hexagonal zirconium (space group P63/mmc), Sc_Zr at an edge ⟨a⟩ dislocation with a prismatic glide plane, Burgers vector 1/3⟨11-20⟩, line along [0001], glide plane (1-100), one defect per 10.2 Å of line by PBEsol (remark: the same calculation in r2SCAN missed its lab check in other metals; only the best place tried, as it's hardly bound or is repelled) => binding energy to the dislocation (positive if they attract) 0.00 eV
Al(CH3)2Cl* → Al(CH3)2* + Cl* step on a NiAl(110) slab with Al/Ni termination and 1.2 iPr-dad per nm² already adsorbed, 1.64 nm² cell, iPr-dad: 1,4-diisopropyl-1,4-diazabutadiene by harmonic transition-state theory on RPBE//rev-vdW-DF2 (remark: the saddle has no imaginary mode on a rigid slab; may be too fast, as any rise to the separated fragments isn't counted; the reactant is unbound in this method, so this means little) => log10 of the forward rate constant in s⁻¹ (200 °C) 11.0, log10 of the forward rate constant in s⁻¹ (300 °C) 11.4, log10 of the forward rate constant in s⁻¹ (400 °C) 11.6